Simulation summary

The magnesium-silicon pair (Mg<sub>Si</sub>–Si<sub>C</sub>) in 4H-SiC (P6<sub>3</sub>mc) (4H polytype, charge -1, spin 1/2, on the quasi-cubic site of C and the quasi-cubic site of Si, about C3v symmetry) was studied in r²SCAN on HSE06 geometries, where its N↑ − N↓ summed over all C atoms equals 0.34 electrons, its N↑ − N↓ summed over all Mg atoms equals 0.08 electrons and its N↑ − N↓ summed over all Si atoms equals 0.58 electrons.